r²SCAN predicts that InGa₅P₃As₃ (Cm, #8) (-2.25% biaxial strain in (001), no Poisson relaxation) has a hole effective mass (harmonic mean over directions) of 0.227 m_e, an E_strained − E_unstrained of 13.88 meV atom⁻¹ and a half-trace of the in-plane stress tensor (compression negative) of -4.597 GPa.
r²SCAN predicts that Pb₂OF₂ (C2/m, #12) (at the lattice parameters of Sn₂OF₂) (remark: doubtful) has a hole effective mass (harmonic mean over directions) of 1.017 m_e.